First-principles data

Calculations on thermal ALD, film: CoSi2, starting surface: CoSi2(111), Si-terminated, pulse sequence: Co2(CO)8, SiH3N(CH3)2 (doses: 10 Pa for 2 s then 100 Pa for 10 s, with 5 s purges) with a mean-field microkinetic model on rev-vdW-DF2 (worse than guessing on published processes) (remark: this model missed its lab check; growth from the precursor alone may be false; the model has no sink for the precursor's carbon, so any that stays limits growth; saturation is unsure, as dense layers rebuild the surface; unlimited, CVD-like growth from an endless supply of gas, with solid C favoured) yield a net growth per cycle of cobalt at a deposition temperature of 400 °C of 8.3 atoms/nm² and a net growth per cycle of silicon at a deposition temperature of 400 °C of 17 atoms/nm².
With a mean-field microkinetic model on RPBE//rev-vdW-DF2 (worse than guessing on published processes), we obtain for the CoSi film grown by thermal ALD from sequential Co(CO)3(NO) and SiH3N(CH3)2 exposures, in that order, on Co/Si-terminated CoSi(100) (doses: 10 Pa for 2 s then 100 Pa for 10 s, with 5 s purges) (remark: this model missed its lab check; growth from the precursor alone may be false; the model has no sink for the precursor's carbon, so any that stays limits growth; saturation is unsure, as dense layers rebuild the surface; no growth of CoSi, with solid SiO2 favoured; that may be false, as this functional puts deposition too far uphill) a net growth per cycle of cobalt at a deposition temperature of 100 °C of 0.032 atoms/nm² and a net growth per cycle of silicon at a deposition temperature of 100 °C of 0.065 atoms/nm².